* antipolar Pbca phase of HfO₂ with 3.12% Te substitution on the cation sublattice, fully relaxed Hf₃₁TeO₆₄ supercell, one special quasi-random structure: r2SCAN+rVV10 effective coordination number of tellurium 5.0, mean interatomic distance from Te to its bonded neighbors 2.102 Å, effective coordination number of hafnium 6.9, mean interatomic distance from Hf to its bonded neighbors 2.135 Å, effective coordination number of oxygen 3.4, mean interatomic distance from O to its bonded neighbors 2.133 Å